{"formula": "tetragonal ScIr2In", "sg": "P4/mmm", "xc": "r2SCAN", "ρλ figure of merit for basal-plane transport [10⁻¹⁶ Ω m²]": 35.73, "(ρλ)_c [10⁻¹⁶ Ω m²]": 20.34}
{"formula": "Y3Ru2Cd", "sg": "P4/mmm", "xc": "PBEsol", "ρλ figure of merit for basal-plane transport [10⁻¹⁶ Ω m²]": 11.00, "(ρλ)_c [10⁻¹⁶ Ω m²]": 13.45, "Hill-averaged Poisson ratio": 0.325, "longitudinal sound velocity vl (polycrystalline) [km s⁻¹]": 4.197, "polycrystalline shear wave velocity [km s⁻¹]": 2.136, "Debye characteristic temperature from elastic data [K]": 258.2}
{"formula": "MoRhAl", "sg": "I4mm", "xc": "r2SCAN", "ρλ figure of merit for basal-plane transport [10⁻¹⁶ Ω m²]": 12.96, "(ρλ)_c [10⁻¹⁶ Ω m²]": 28.86}
{"formula": "rock-salt LaO", "case": "(001) plane strained biaxially by +3%", "xc": "r2SCAN", "ρλ figure of merit for basal-plane transport [10⁻¹⁶ Ω m²]": 9.206, "(ρλ)_c [10⁻¹⁶ Ω m²]": 8.649, "E(ε) − E(0) [meV/atom]": 24.71, "half-trace of the in-plane stress tensor (compression negative) [GPa]": 7.218}
{"formula": "Ti2InAlC", "sg": "P4/mmm", "xc": "PBEsol", "ρλ figure of merit for basal-plane transport [10⁻¹⁶ Ω m²]": 12.89, "(ρλ)_c [10⁻¹⁶ Ω m²]": 11.82, "Hill-averaged Poisson ratio": 0.270, "longitudinal sound velocity vl (polycrystalline) [km s⁻¹]": 6.647, "polycrystalline shear wave velocity [km s⁻¹]": 3.731, "Debye characteristic temperature from elastic data [K]": 506.9}
{"formula": "trigonal Zr2N", "sg": "P-3m1", "xc": "BEEF-vdW", "ρλ figure of merit for basal-plane transport [10⁻¹⁶ Ω m²]": 10.62, "(ρλ)_c [10⁻¹⁶ Ω m²]": 8.945}
{"formula": "tetragonal ScZr2Zn", "sg": "I-4m2", "xc": "PBEsol", "ρλ figure of merit for basal-plane transport [10⁻¹⁶ Ω m²]": 12.33, "(ρλ)_c [10⁻¹⁶ Ω m²]": 14.09}
{"formula": "BaAuAgGe2", "sg": "I-4m2", "xc": "PBEsol", "ρλ figure of merit for basal-plane transport [10⁻¹⁶ Ω m²]": 17.51, "(ρλ)_c [10⁻¹⁶ Ω m²]": 11.80, "Hill-averaged Poisson ratio": 0.292, "longitudinal sound velocity vl (polycrystalline) [km s⁻¹]": 3.675, "polycrystalline shear wave velocity [km s⁻¹]": 1.992, "Debye characteristic temperature from elastic data [K]": 235.9}
{"formula": "Ti4ZrRh", "sg": "P4/mmm", "xc": "PBEsol", "ρλ figure of merit for basal-plane transport [10⁻¹⁶ Ω m²]": 8.046, "Hill-averaged Poisson ratio": 0.318, "longitudinal sound velocity vl (polycrystalline) [km s⁻¹]": 5.654, "polycrystalline shear wave velocity [km s⁻¹]": 2.921, "Debye characteristic temperature from elastic data [K]": 380.6}
{"formula": "hexagonal BaSnTe", "sg": "P-6m2", "xc": "N12", "ρλ figure of merit for basal-plane transport [10⁻¹⁶ Ω m²]": 18.89, "(ρλ)_c [10⁻¹⁶ Ω m²]": 17.75}
{"formula": "tetragonal AlCu", "sg": "I4_1/amd", "xc": "r2SCAN", "ρλ figure of merit for basal-plane transport [10⁻¹⁶ Ω m²]": 7.735, "(ρλ)_c [10⁻¹⁶ Ω m²]": 9.191}
{"formula": "tetragonal ScCuAg", "sg": "I4mm", "xc": "r2SCAN", "ρλ figure of merit for basal-plane transport [10⁻¹⁶ Ω m²]": 14.69, "(ρλ)_c [10⁻¹⁶ Ω m²]": 16.60}
{"formula": "tetragonal Zr3Au", "sg": "P4/mmm", "xc": "r2SCAN", "ρλ figure of merit for basal-plane transport [10⁻¹⁶ Ω m²]": 17.31, "(ρλ)_c [10⁻¹⁶ Ω m²]": 27.16}
{"formula": "rhombohedral BaRuAs2", "sg": "R-3m", "xc": "PBEsol", "ρλ figure of merit for basal-plane transport [10⁻¹⁶ Ω m²]": 15.54, "(ρλ)_c [10⁻¹⁶ Ω m²]": 62.40, "Hill-averaged Poisson ratio": 0.311, "longitudinal sound velocity vl (polycrystalline) [km s⁻¹]": 4.236, "polycrystalline shear wave velocity [km s⁻¹]": 2.218, "Debye characteristic temperature from elastic data [K]": 264.0}
{"formula": "rhombohedral Ti2AlC", "sg": "R-3m", "xc": "PBEsol", "ρλ figure of merit for basal-plane transport [10⁻¹⁶ Ω m²]": 12.98, "(ρλ)_c [10⁻¹⁶ Ω m²]": 57.27, "ΔE (vs. P63/mmc phase) [meV/atom]": 44.97}
{"formula": "tetragonal Sc2AsSe", "sg": "P4/mmm", "xc": "r2SCAN", "ρλ figure of merit for basal-plane transport [10⁻¹⁶ Ω m²]": 15.64, "(ρλ)_c [10⁻¹⁶ Ω m²]": 15.65}